Calculated properties

DFT-HSE06 run on ZnNiPtO4 (space group Imma, no. 74) finished: theoretical band gap = 2.21 eV
DFT-r2SCAN run on AcCdPO (space group P4/nmm, no. 129) finished: electric field gradient Vzz at O = 0.29 ×10²¹ V/m², EFG asymmetry parameter η at the O site = 0.00, magnitude of the O quadrupole coupling constant = 0.182 MHz, highest NQR transition frequency for O = 0.055 MHz
DFT-r2SCAN run on AgVS2 (space group P63/mmc) finished: formation energy = -0.81 eV per atom
DFT-r2SCAN run on LaSeF (space group P63/mmc, no. 194) finished: formation energy = -3.35 eV per atom
DFT-r2SCAN run on TiAu6Al (space group C2/m, no. 12) finished: density of states at the Fermi level with spin-orbit coupling = 0.30 per eV per atom
r2SCAN+rVV10 run on Ba2GeBiAs (space group P21/m, no. 11) finished: density of states at the Fermi level with spin-orbit coupling = 0.15 per eV per atom
DFT-r2SCAN run on Ti5B2Te (space group I4/mcm) finished: mean Bader charge on titanium atoms = 1.12 e, mean Bader charge on boron atoms = -1.85 e, mean Bader charge on tellurium atoms = -1.90 e
DFT-r2SCAN run on LiPa2PuS4 (space group P2/m, no. 10) finished: mean atoms-in-molecules (AIM) basin volume for Li = 3.8 Å^3, mean atoms-in-molecules (AIM) basin volume for Pa = 21.8 Å^3, mean atoms-in-molecules (AIM) basin volume for Pu = 20.1 Å^3, mean atoms-in-molecules (AIM) basin volume for S = 25.1 Å^3